Computed values

| compound | symmetry | system | theory | result |
|---|---|---|---|---|
| Al4GeC2 | Fd-3m | - | PET-MAD, harmonic, on a structure that the potential relaxed and DFT didn't | lowest zone-center optical phonon frequency (MLIP, imaginary shown as negative) 161 cm⁻¹; highest Γ-point phonon frequency without LO-TO splitting (machine-learning potential) 730 cm⁻¹; lowest cell-doubling zone-boundary phonon frequency (MLIP, imaginary modes shown as negative) 111 cm⁻¹; imaginary soft-mode frequency from an ML potential (most negative value, 0 if none) 0 cm⁻¹; maximum phonon frequency (machine-learning potential) 732 cm⁻¹; average vibrational frequency calculated with a machine-learned force field 366 cm⁻¹ |
| NiSi9 | R-3m | - | r2SCAN | volume 18.1 A^3/atom |
| Ca3ZrO5 | P21/c | - | r2SCAN | magnetization M 0.00 μB per atom |
| CuFeSc2O6 | Ibca | - | r2SCAN+U | calculated minimum direct band gap 0.99 eV |
| (110)-oriented B2 NiAl surface | Pm-3m | NM calculation | r2SCAN | surface energy γ 1.78 J/m^2 |
| ThScFe2C2 | P-4m2 | - | r2SCAN | highest magnetic moment on any atom 1.96 μB; volume magnetization μ0M 0.00 T; absolute value of the spin polarization at EF 0.00 %; energy change from FM to the most stable non-FM ordering -186.1 meV per magnetic atom |
| La3GaP4 | R3m | - | r2SCAN+rVV10 | calculated density 4.81 g cm⁻³; energy relative to competing phases 193 meV per atom; cohesive energy (E_coh) 5.04 eV atom⁻¹ |
| Os2HfSi | Fm-3m | - | r2SCAN | G-modulus 118 GPa; Young's modulus 310 GPa |
| NbO2 | C2/m | - | r2SCANh | energy change from FM to the most stable non-FM ordering 2 meV per magnetic atom |
| YbSiBr6 | R-3 | - | r2SCAN+rVV10 | formation enthalpy -1.18 eV atom⁻¹ |
| Hf2TaC2N | R-3m | - | r2SCAN | G-modulus 166 GPa; Young's modulus 417 GPa |
| Cr2GeN | Cmcm | - | r2SCAN | incompressibility 150 GPa |